Computed values

elpasolite-type FeLiK2F6 [Fm-3m] by HSE => calculated bandgap energy 5.12 eV
Au6Pd2Hf [C2/m] by r²SCAN => R at λ = 450 nm 54 %, R at λ = 550 nm 54 %, R at λ = 633 nm 54 %, R at λ = 650 nm 55 %
SnGa2La5 [I4/mcm] by r²SCAN => total magnetic moment per atom 0.05 μ_B/atom
Nb4Ta5Hf [P4/mmm] by r²SCAN => wavelength at the reflectance minimum 540 nm, reflectivity at the dip 43 %
Sc5N4 [R-3m] by r²SCAN => bulk modulus 154 GPa
Ca2RhCuSn4 [Amm2] by r²SCAN => single-crystal elastic constant C11 104 GPa, single-crystal elastic constant C12 68.5 GPa, single-crystal elastic constant C13 33.8 GPa, single-crystal elastic constant C22 123 GPa, single-crystal elastic constant C23 38.6 GPa, single-crystal elastic constant C33 86.0 GPa
Pd2Sc7Se2 [Imm2] by r²SCAN => single-crystal elastic constant C44 33.3 GPa, single-crystal elastic constant C55 44.6 GPa, single-crystal elastic constant C66 53.5 GPa
V2CuGa [P4/mmm] by r²SCAN => CIE 1976 lightness 78, CIELAB a* (+ red, − green) -1, b* (CIELAB color) -2, C*_ab 2